DFT results

We ran r²SCAN+U on Ni7YO12 in Im-3 and found that its mean Bader charge (Y) is 2.28 e, its mean Bader charge (Ni) is 1.47 e and its mean Bader charge (O) is -1.05 e.

When La5YMg2 in I4/mmm is calculated with r²SCAN, the width of hyperbolic range is 0.00 eV and the mean interband ε2 from 800 to 2500 nm is 47.

We ran r²SCAN on RuNiSrB2 in I-4m2 and found that its field gradient Vzz (B) is 1.16 ×10²¹ V/m², its field gradient's asymmetry (B) is 0.78, its quadrupole coupling size (B) is 1.14 MHz and its highest NQR line (B) is 0.626 MHz.

When C17H16BrNO in P21 is calculated with r²SCAN+rVV10, the field gradient Vzz (O) is -18.1 ×10²¹ V/m², the field gradient's asymmetry (O) is 0.32, the quadrupole coupling size (O) is 11.2 MHz, the highest NQR line (O) is 3.29 MHz, the field gradient Vzz (N) is -10.9 ×10²¹ V/m² and the field gradient's asymmetry (N) is 0.12.

We ran r²SCAN on Pt3LaP in I4mm and found that its permittivity at 633 nm (ε1) is -0.84 and its permittivity at 633 nm (ε2) is 11.

We ran r²SCAN on TcAlGe in I4mm and found that its bulk modulus is 189 GPa.

We ran r²SCAN on ZnMn6GeN2 in P4/mmm and found that its shear modulus is 64.5 GPa, its Young's modulus is 162 GPa, its Poisson ratio is 0.25, its density is 6.54 g/cm³, its hydrostatic bulk modulus is 109 GPa and its universal anisotropy index is 0.18.

We ran r²SCAN on Ag5Pt2La4 in P2/m and found that its mean Bader charge (La) is 1.50 e, its mean Bader charge (Pt) is -1.40 e and its mean Bader charge (Ag) is -0.64 e.

We ran r²SCAN on WMo2Mn5B2 in P4/mbm and found that its electrons per atom (filled shells, B 2p) is 2.7 and its band centre from the Fermi level (filled shells, B 2p) is -3.96 eV.

When Hf2CN in P4/mmm is calculated with r²SCAN, the electrons per atom (filled shells, Hf 5d) is 2.5, the band centre from the Fermi level (filled shells, Hf 5d) is -4.47 eV, the electrons per atom (filled shells, C 2p) is 3.4, the band centre from the Fermi level (filled shells, C 2p) is -3.87 eV, the electrons per atom (filled shells, N 2p) is 4.1 and the band centre from the Fermi level (filled shells, N 2p) is -5.42 eV.

When RbCe(SO4)2·H2O in P21/c is calculated with r²SCAN+U, the energy above hull is 0.0 meV/atom and the density is 3.55 g/cm³.

We ran r²SCAN on LaF3 in P63/mmc and found that its bulk modulus is 122 GPa. Measurements on LaF3 (tysonite, P-3c1) find a bulk modulus of 104.9 GPa.